[DFT-HSE06] Zr₃TiC (No. 221): Poisson's ratio (Voigt–Reuss–Hill average) = 0.307, vL (polycrystal) = 6.097 km s⁻¹, S-wave velocity of the polycrystalline material = 3.216 km s⁻¹, θD^el = 402.3 K
[DFT-PBEsol] NbOsSb (No. 216): Poisson's ratio (Voigt–Reuss–Hill average) = 0.331, vL (polycrystal) = 5.100 km s⁻¹, S-wave velocity of the polycrystalline material = 2.564 km s⁻¹, θD^el = 317.8 K
[DFT-PBEsol] Cs₂TlCl₅ (No. 107) (remark: doubtful: two programs disagree under PBEsol): Poisson's ratio (Voigt–Reuss–Hill average) = 0.384, S-wave velocity of the polycrystalline material = 0.823 km s⁻¹, θD^el = 84.00 K
[DFT-PBEsol] Cd₂CuZnO₄ (No. 111): Poisson's ratio (Voigt–Reuss–Hill average) = 0.396, vL (polycrystal) = 3.785 km s⁻¹, S-wave velocity of the polycrystalline material = 1.569 km s⁻¹, θD^el = 223.7 K
[DFT-PBEsol] YNi₄Cu (No. 216): Poisson's ratio (Voigt–Reuss–Hill average) = 0.317, vL (polycrystal) = 5.498 km s⁻¹, S-wave velocity of the polycrystalline material = 2.846 km s⁻¹, θD^el = 404.1 K
[DFT-PBEsol] Mo3Cu (Immm): Poisson's ratio (Voigt–Reuss–Hill average) = 0.367, vL (polycrystal) = 5.780 km s⁻¹, S-wave velocity of the polycrystalline material = 2.650 km s⁻¹, θD^el = 364.3 K
[DFT-PBEsol] ScPtP (No. 216): Poisson's ratio (Voigt–Reuss–Hill average) = 0.346, vL (polycrystal) = 4.947 km s⁻¹, S-wave velocity of the polycrystalline material = 2.400 km s⁻¹, θD^el = 308.4 K
[DFT (LDA)] Ta₃Mo₅ (No. 229): Poisson's ratio (Voigt–Reuss–Hill average) = 0.322, vL (polycrystal) = 5.505 km s⁻¹, S-wave velocity of the polycrystalline material = 2.822 km s⁻¹, θD^el = 375.8 K